First-principles data

With r2SCAN, we obtain for rs-Ga$_{0.75}$Sc$_{0.25}$N with 12.5 cation% Gd (fully relaxed Ga$_{30}$Sc$_{12}$Gd$_6$N$_{48}$ supercell, one special quasi-random structure) (remark: not checked against measurements) a cell parameter a of 4.471 Å.
With r²SCAN+rVV10, we obtain for the removal of one surface atom as GeCl4(g) on Cl-covered Ge(100) at 12.5 Cl atoms/nm², starting from the clean p(2×2) buckled-dimer surface (lateral cell area of 1.28 nm²) (remark: not checked against measurements; a rebuilt layer, which a real surface needn't reach; an upper bound) an energy of removal at the most favourable site found, using surface ligands where any are needed of 2.18 eV.
With PBEsol Born charges, we obtain for the cell's unreacted O-H bonds (4, held in place) around the step O-HfCl3* + H2O → O-HfCl2(OH)* + HCl (earlier: HfCl4 binds at O-H and loses Cl as HCl) on α-cristobalite SiO2(101) with 4.9 single silanols per nm² (1.6 nm² cell) (remark: not checked against measurements; rough, from few k-points) a sum of the infrared intensities of their stretching vibrations before the step, for light polarized along the surface normal of 159 km/mol.
With PBE0-D3(BJ), we obtain for gaseous GaMe2(iPr-amd) (iPr-amd: N,N'-diisopropylacetamidinato) a Ga-C bond length (central atom to ligand) of 1.963 Å, a minimum Ga-N distance from the central atom to a ligand of 2.019 Å, an upper end of the range of central Ga to ligand N distances of 2.022 Å, a central Ga atomic charge from intrinsic atomic orbitals of 0.88 e and a net Bader charge on the Ga center of 1.48 e.
Calculations on an In atom (neighbours O at 2.02, 2.11, 2.12 and 2.18 Å; nearest metal Ga at 3.12 Å; 2.41 Å from the defect) at an O vacancy (charge +1; the missing O was bonded to 3 In; nearest metals In at 2.1 Å, In at 2.3 Å, In at 2.4 Å, In at 2.8 Å and Ga at 3.7 Å) in a-In-Ga-O (cation ratio In:Ga = 3:1) with HSE06 on r²SCAN geometries (remark: a learned potential made the glass; it may ionize in a larger cell; this form is never the stable one in HSE06) yield a s-channel spin population in the atom's projector augmented-wave sphere of 0.015 electrons, a p-electron spin moment of the atom within its PAW sphere of 0.008 electrons and a d-orbital spin population in the atom's PAW sphere of 0.003 electrons.
Calculations on an O vacancy at the 180° domain wall on (010) in polar orthorhombic (Pca2₁) Hf$_{0.5}$Zr$_{0.5}$O$_2$ (X$_2$^- mode changes sign across the DW, polar layers unshifted (locally Pbca), [001] layered cation ordering, q = 0, O_3c site at (0.25, 0.75, 0.25) in the nonpolar reference cell, 1 defect/53 Å² of DW, DW motion by O shifts across the cation plane) with r²SCAN on r²SCAN+rVV10 geometries (remark: not checked against measurements) yield a ΔE‡ of the domain-wall step through the defect, easier direction of 0.713 eV, a domain-wall step barrier through the defect, harder direction of 0.780 eV, a highest overall energy barrier for domain-wall motion past the defect in the easier direction of 0.823 eV, an overall migration barrier of the domain wall past the defect in the harder direction of 0.837 eV and a clean-wall barrier for an equal wall area of 0.774 eV.
Calculations on a Ga atom (bonded to 5 O at 1.84 to 2.20 Å) in amorphous In-Ga-Zn-O (In:Ga:Zn = 2:1:1) (defect-free, melt-quenched sample 6) with LAK on r²SCAN geometries (remark: such values missed their lab check; a learned potential made the glass) yield a C_Q(⁷¹Ga) of -8.0 MHz.
Calculations on interstitial lithium (Li$_{\mathrm{i}}$) diffusion in cuprite (dicopper oxide) (path: the lowest for long-range travel, charge +1) with PBEsol (remark: not checked against measurements) yield a lowest principal value of the elastic dipole difference, saddle point minus orientation-averaged ground state (positive = expansive) of 1.4 eV, a second-largest eigenvalue of the migration dipole tensor P$_{sad}$ − ⟨P$_{gs}$⟩, ground state averaged over its orientations, positive sign for dilation of 2.7 eV and a max. principal value of the migration dipole tensor, transition state minus orientational average of the ground state (> 0 for expansion) of 4.9 eV.
With r2SCAN, we obtain for osmium incorporated on the silicon sublattice in beta-silicon nitride (spin-polarized, total moment 1 μB at charge state +1 and 0 μB at charge state 0) (remark: such barriers missed their lab check, and real ones can be far lower) a hole capture barrier E$_b$ (classical, CCD, initial charge state q = 0) of 0.09 eV and an E$_b$ (Marcus), hole capture, q = 0 of 0.08 eV.
With PBEsol on HSE06 geometries, we obtain for a defect pair of an interstitial hydrogen atom and an interstitial hydrogen atom in rutile titania (space group P4$_2$/mnm, no. 136) (charge +1, spin 1/2, about C1 symmetry, nucleus: H with 1 O at 0.98 Å and 1 Ti at 2.38 Å, part of the defect, 3.06 Å from the atom with the most spin) (remark: this charge is never the stable one) an isotropic component of the ¹H hyperfine tensor of 0.04 MHz, a ¹H anisotropic hyperfine constant b (A∥ = a + 2b) of 1.06 MHz and a net unpaired spin inside the atomic Voronoi polyhedron of 0.000 electrons.
Calculations on V_O in amorphous In-Ga-Zn-O (In:Ga:Zn = 1:1:2 at. ratio) (162-atom supercell, sample 3) with r²SCAN + transition-state theory (remark: a learned potential made the glass; not checked against measurements) yield a base-10 logarithm of the defect diffusivity in cm²/s at 100 °C, Fermi energy at the conduction band edge, with trapping at charge 0 of -18.6, a base-10 logarithm of the defect diffusivity in cm²/s at 200 °C, Fermi energy at the conduction band edge, with trapping at charge 0 of -14.7, a base-10 logarithm of the defect diffusivity in cm²/s at 300 °C, Fermi energy at the conduction band edge, with trapping at charge 0 of -12.3 and a base-10 logarithm of the defect diffusivity in cm²/s at 400 °C, Fermi energy at the conduction band edge, with trapping at charge 0 of -10.7.
Calculations on gaseous InEtCl⁺ (singlet, cation of: chloro(ethyl)indium) with ωB97X-D3(BJ) yield a centre-to-ligand In–C distance of 2.113 Å, an In-Cl internuclear distance of 2.219 Å and a θ_C-In-Cl of 179 degrees.
With PBEsol, we obtain for (Ga, F) co-substituted perovskite SrHfO$_3$ (1 Ga on Hf sites and 1 F on O sites per 8 formula units) (stress-free P1 cell, most stable ordering found, pseudocubic frame with a ≤ b ≤ c, single-domain state at 0 K, strain held fixed) (remark: the same calculation in r2SCAN+rVV10 missed its lab check) a lowest principal static dielectric constant of 24.0, an intermediate principal component of the diagonalized static dielectric tensor of 26.6 and a maximum static dielectric eigenvalue ε$_{max}$ of 33.1.
Calculations on an isolated N⁰–Ta⁰ atom pair (pair energy minus the sum of the isolated-atom energies, lowest state found) with scalar-relativistic ωB97M-V (remark: not checked against measurements) yield an E$_{int}$ at R = 0.2 Å of 8083.2 eV, an E$_{int}$ at R = 0.25 Å of 4926.0 eV, an E$_{int}$ at R = 0.3 Å of 3204.7 eV, an E$_{int}$ at R = 0.35 Å of 2152.1 eV, an E$_{int}$ at R = 0.4 Å of 1482.1 eV and an E$_{int}$ at R = 0.45 Å of 1049.5 eV.
Calculations on an isolated O⁰–Re⁰ atom pair (lowest state found, repulsive part of V(R), classical collision of moving O with stationary Re, lab-frame projectile energy) with scalar-relativistic r²SCAN (remark: not checked against measurements) yield a nuclear stopping cross-section ε$_n$ at an incident energy of 109 eV of 43.0 eV Å², a nuclear stopping cross-section ε$_n$ at an incident energy of 326 eV of 82.0 eV Å², a nuclear stopping cross-section ε$_n$ at an incident energy of 1086 eV of 146 eV Å² and a nuclear stopping cross-section ε$_n$ at an incident energy of 3258 eV of 214 eV Å².
Calculations on a free-standing Hf$_{0.5}$Zr$_{0.5}$O$_2$ slab (parent phase: polar orthorhombic Pca21, orientation: (111), cation layers: 5) (polar axis c, Hf and Zr in alternate planes, with 1 × (O replaced by N on the positive face and O replaced by F on the negative face) per 45 Å² cell) with PBEsol on r²SCAN+rVV10 geometries (remark: not checked against measurements) yield a surface energy per unit area (mean of both faces, relative to the crystal and free HF and NH3 and H2O at 0 K) of 1.35 J m⁻², an energy relative to the bulk monoclinic (P21/c) phase and free HF and NH3 and H2O at 0 K of 437.8 meV per cation, a bulk energy difference ΔE, parent phase minus monoclinic (P21/c) phase of 55.2 meV per cation, an energy change from the bare film (per pair of charges put on the faces, taking up HF and NH3 and giving off H2O, negative if favorable) of 0.000 eV and a difference in vacuum energy level, positively poled face minus negatively poled face of -0.26 eV.
With LAK on r²SCAN geometries, we obtain for an O atom (bonded to 4 In; 3.03 Å from the defect) at interstitial H (charge -1; as H on metal; nearest metals In at 1.8 Å, In at 2.3 Å, In at 2.5 Å, In at 2.5 Å and In at 3.2 Å) in glassy In$_2$O$_3$ (remark: such values missed their lab check; a learned potential made the glass; usually not the lowest form at this charge) a ¹⁷O quadrupole coupling constant (C_Q) of 1.47 MHz.
With LAK on r²SCAN geometries, we obtain for an In atom (bonded to 5 O at 2.09 to 2.23 Å) in amorphous In-Ga-Zn-O (In:Ga:Zn = 1:3:2) (defect-free, melt-quenched sample 2) (remark: such values missed their lab check, which had only other elements; a learned potential made the glass) a ¹¹⁵In nuclear quadrupole coupling constant (C_Q) of 237 MHz.
With HSE06 on r²SCAN geometries, we obtain for interstitial Zn at the core of the 30° Shockley partial dislocation with As core atoms in cubic gallium(III) arsenide (space group F$\bar{4}$3m, no. 216) (Burgers vector 1/6⟨112⟩, line along ⟨110⟩, glide plane (111), core structure: glide set, with its core atoms paired along the line, one defect per 16.0 Å of line) (remark: not checked against measurements) a ground-state charge of the core-segregated defect with E$_F$ at the middle of the band gap of 0.00 e, a thermodynamically stable defect charge state in bulk, midgap Fermi level of 2 e and a bulk defect level (+2/0) above E$_v$ of 0.78 eV.
Calculations on one NH3 molecule in non-crystalline silicon oxycarbide containing 9 atom % C but no H (simulation cell Si$_{42}$C$_{10}$O$_{64}$) (guest stationary in the most stable position of one cell, its centre 2.29 Å from the nearest atom of the empty glass, nearest guest–host pair N–Si at 1.96 Å) with r²SCAN+rVV10 (remark: the glass is a bond-switching model; for the intact gas, which may also react with the glass) yield an atoms-in-molecules (AIM) net molecular charge of 0.07 e, a longest molecular bond length of 1.022 Å, a max. glass-atom displacement of 0.26 Å and a glass deformation energy E$_{def}$ of 0.98 eV.
With r2SCAN, we obtain for a near-interface Si dangling bond backed by three O, SiO$_2$ on Si$_{0.75}$Ge$_{0.25}$(001) strained to Si (3.6 Å into the amorphous SiO2 from interface 2, Fermi level at the VBM of Si0.75Ge0.25, against H2 molecules) (remark: one site in one model; a lower electronic state wasn't relaxed; not checked against measurements) an E$_f$ from the H-passivated site, q = -1 of 3.11 eV.
Calculations on an isolated pair of neutral H atoms (lowest electronic state found, classical scattering by the repulsive part of the potential, by centre-of-mass energy) with scalar-relativistic r²SCAN (remark: not checked against measurements) yield a diffusion cross section at 100 eV of 0.0536 Å².
Calculations on polar orthorhombic (Pca21) ZrO2 with Ce on 12.5% of the cation sites (stress-free, one quasi-random Zr28Ce4O64 cell) with r²SCAN+rVV10 yield a volume/cation of 34.87 Å3 and an average polar anion displacement relative to the fluorite structure of 0.265 Å.
With rev-vdW-DF2, we obtain for the dissociation step O$_2$(a) → 2 O(a) over Rh(111) with a Cp ligand density of 1.9 nm⁻² (simulation cell of 1.57 nm² in the surface plane) a breaking O–O bond length in the transition state of 1.66 Å, a TS imaginary mode frequency with a frozen slab (absolute value) of 395 cm⁻¹, a net QTAIM charge on the adsorbate in the transition state of -0.99 e and a ZPE(TS) − ZPE(reactant state) of -0.03 eV.
With transition-state theory with Eckart tunneling on PW6B95-D3(BJ)//ωB97X-D3(BJ), we obtain for the formation of Nb(N(CH$_3$)$_2$)I4 and SiH$_3$I from NbI$_5$ and SiH$_3$N(CH$_3$)$_2$ by gas-phase ligand exchange (remark: not checked against measurements) a log₁₀ of the rate coefficient in cm³ molecule⁻¹ s⁻¹ at 100 °C in the high-pressure limit of -21.9, a log₁₀ of the rate coefficient in cm³ molecule⁻¹ s⁻¹ at 200 °C in the high-pressure limit of -20.8, a log₁₀ of the rate coefficient in cm³ molecule⁻¹ s⁻¹ at 300 °C in the high-pressure limit of -20.1 and a log₁₀ of the rate coefficient in cm³ molecule⁻¹ s⁻¹ at 400 °C in the high-pressure limit of -19.5.
With HSE06+rVV10 on r²SCAN+rVV10 geometries, we obtain for one Fe atom on free-standing monolayer 1H-MoS2 with O in place of both S atoms of one column (remark: the same calculation in r2SCAN+rVV10 missed its lab check; a site away from the opening is lower) an E$_b$ at the lowest-energy site, relative to the free atom (positive = bound) of 1.21 eV and an energy of the lowest-energy site referenced to the adatom on the pristine sheet of -0.18 eV.
With r²SCAN+rVV10//rev-vdW-DF2, we obtain for cyclo[C(C(C)(CH$_2$))CHCHCCHCH](ads) → cyclo[C(C(C)(CH))CHCHCCHCH](ads) + H(ads) on Ru(10$\bar{1}$1) (remark: not checked against measurements) a surface reaction energy ΔE, each adsorbate in its own cell of -0.10 eV.
With r²SCAN+rVV10, we obtain for rs-AlN with 16.7 cation% Gd (fully relaxed Al$_{40}$Gd$_8$N$_{48}$ supercell, one special quasi-random structure) a volume/cation of 19.43 Å3.
With rev-vdW-DF2//r²SCAN+rVV10, we obtain for the reaction Hf* + 4 Cl* + Htfac(g) → Hf vacancy + HfCl3(tfac)(g) + HCl(g) (tfac = trifluoroacetylacetonate) at a top Hf atom (originally bonded to 4 O and 3 Cl) on chlorinated m-HfO$_2$($\bar{1}$11) with 9.2 Cl/nm² (lateral cell area of 1.31 nm²) (remark: r2SCAN+rVV10 missed its lab check on which materials etch; includes the strain of a crowded layer; may include a rearrangement of the surface) an overall reaction energy per atom removed of 0.58 eV.
Calculations on the RuI$_2$(CO)⁻ + CO channel of dissociative attachment to RuI$_2$(CO)$_2$ in the gas phase with ωB97M-V//ωB97X-D3(BJ) (remark: not checked against measurements) yield a minimum energy thermochemically required for the reaction at 0 K of -1.75 eV.
Calculations on gaseous PtO(OH) (name: hydroxooxoplatinum) with ωB97X-D3(BJ) yield a Hirshfeld charge on Pt of 0.36 e, a Hirshfeld partial charge on the terminal oxygen bound to the central platinum of -0.23 e, a hydroxo ligand Hirshfeld charge q(OH) of -0.14 e, an unpaired spin population on platinum from Hirshfeld analysis of 0.41, a Hirshfeld spin population on the terminal O atom bonded to the central Pt of 0.60 and a Hirshfeld ρ$_s$(OH ligand) of -0.01.
Calculations on the reaction SiH3Cl(g) → SiH2Cl* + H* (dissociative adsorption) at the two atoms of one dimer (bare Ge and bare Ge) on unpassivated, adsorbate-free Si(001) surface, 2×1 (2.36 nm² slab cell) with transition-state theory on HSE06-D3(BJ)//r²SCAN+rVV10 (remark: r2SCAN+rVV10 missed its lab check on barriers) yield a log10 of the rate in s⁻¹ per unoccupied site for gas-phase reactant at 1 Torr crossing the barrier at 400 °C of 1.6, a log10 of the rate in s⁻¹ per unoccupied site for gas-phase reactant at 1 Torr crossing the barrier at 600 °C of 1.7, a log10 of the rate in s⁻¹ per unoccupied site for gas-phase reactant at 1 Torr crossing the barrier at 800 °C of 1.8, a log10 of the rate in s⁻¹ per unoccupied site for gas-phase reactant at 1 Torr crossing the barrier at 1000 °C of 1.9, a log10 of the rate constant in s⁻¹ from the adsorbed state at 400 °C of 7.9 and a log10 of the rate constant in s⁻¹ from the adsorbed state at 600 °C of 8.7.